r²SCANh predicts that MgHf22MoO24N16 (Pmm2) has a theoretical Eg^SOC of 2.47 eV, a calculated density of 8.77 g/cm3 and a formation energy with respect to competing phases of 85 meV atom⁻¹.
HSEsol predicts that In23NbSb8S48 (Pm) has a theoretical Eg^SOC of 0.83 eV, a calculated density of 4.75 g/cm3 and a formation energy with respect to competing phases of 53 meV atom⁻¹.
HSEsol predicts that lead lutetium tantalum oxide (Pb2Lu17Ta5O42) (C2) has a theoretical Eg^SOC of 2.99 eV, a calculated density of 9.92 g/cm3 and a formation energy with respect to competing phases of 25 meV atom⁻¹.
HSE06 gives Al23SnB8N32 (P1) a theoretical Eg^SOC of 1.96 eV.
r²SCANh predicts that Ge24PN31 (R3m) has a theoretical Eg^SOC of 2.31 eV, a calculated density of 6.52 g/cm3 and a formation energy with respect to competing phases of 192 meV atom⁻¹.
r²SCANh predicts that indium gallium bismuth phosphide (In6Ga7BiP14) (R3) has a theoretical Eg^SOC of 0.89 eV, a calculated density of 4.64 g/cm3 and a formation energy with respect to competing phases of 100 meV atom⁻¹.
r²SCANh predicts that Ca7Ta16TeO48 (I4/mmm) has a theoretical Eg^SOC of 1.77 eV, a calculated density of 7.24 g/cm3 and a formation energy with respect to competing phases of 101 meV atom⁻¹.
HSE06 gives rubidium dysprosium bismuth oxide (Rb4Dy3BiO8) (P63/mmc) (remark: 4f levels left out) a theoretical Eg^SOC of 3.52 eV.
r²SCANh predicts that zinc tin sulfide (Zn15SnS16) (P3m1) has a theoretical Eg^SOC of 1.80 eV, a calculated density of 4.13 g/cm3 and a formation energy with respect to competing phases of 58 meV atom⁻¹.
HSE06 predicts that Tl23Hg(P2O7)6 (P1) has a theoretical Eg^SOC of 2.60 eV.
HSE06 gives CuAu7(SeO3)8 (P-1) a theoretical Eg^SOC of 0.76 eV.
HSE06 predicts that indium aluminum arsenide (In7AlAs8) (C2) has a theoretical Eg^SOC of 0.59 eV.
r²SCANh predicts that lead zirconium titanium oxide (Pb4ZrTi3O12) (I4mm) has a theoretical Eg^SOC of 3.16 eV, a calculated density of 7.81 g/cm3 and a formation energy with respect to competing phases of 19 meV atom⁻¹.
HSE06 gives palladium hafnium oxide (PdHf11O24) (P1) a theoretical Eg^SOC of 3.27 eV.
HSE06 predicts that Y2Si4N7 (Cm) has a theoretical Eg^SOC of 1.06 eV.
r²SCANh gives cadmium beryllium gallium sulfide (Cd27Be6Ga2S35) (P1) a theoretical Eg^SOC of 1.27 eV and a formation energy with respect to competing phases of 53 meV atom⁻¹.
HSE06 predicts that barium zirconium titanium oxide (Ba4Zr3TiO12) (Im-3m) has a theoretical Eg^SOC of 4.15 eV.
HSE06 predicts that CuSc5Hf2Ta8O32 (P2) has a theoretical Eg^SOC of 2.76 eV, a calculated density of 7.68 g/cm3 and a formation energy with respect to competing phases of 19 meV atom⁻¹.
HSE06 gives Li8Sr3Ca3CuP3N12 (P21) a theoretical Eg^SOC of 3.11 eV, a calculated density of 3.44 g/cm3 and a formation energy with respect to competing phases of 26 meV atom⁻¹.
HSE06 predicts that yttrium tantalum oxide (YTa3O9) (Pmc21) has a theoretical Eg^SOC of 4.63 eV.
B3LYP gives calcium tin tungsten oxide (Ca16Sn15WO48) (R3) a theoretical Eg^SOC of 1.35 eV, a calculated density of 5.12 g/cm3 and a formation energy with respect to competing phases of 31 meV atom⁻¹.
HSE06 gives Ga23SbB8N32 (P1) a theoretical Eg^SOC of 2.12 eV, a calculated density of 5.55 g/cm3 and a formation energy with respect to competing phases of 260 meV atom⁻¹.
HSE06 predicts that Sc4Cr5MoO24 (P1) has a theoretical Eg^SOC of 3.17 eV.
r²SCAN's bands with HSE06's correction to the gap (with spin-orbit coupling) predicts that CsAlAs2SeS4 (P1) (temperature: 300, carriers: electrons, doping: 19) has a theoretical Eg^SOC of 2.69 eV.